Simulation summary

DFT (LDA) predicts that single-layer SnS-type Sn2SSe with upper Sn/S and lower Sn/Se atoms (relaxed from a polar start) (remark: not checked against measurements) has an effective charge of a metal atom over its polar displacement of 5.1 e.